compound	space group	theory	highest infrared-active longitudinal optical mode frequency [1/cm]
tetragonal bismuth oxychloride	No. 129	r2SCAN and r2SCAN+rVV10	542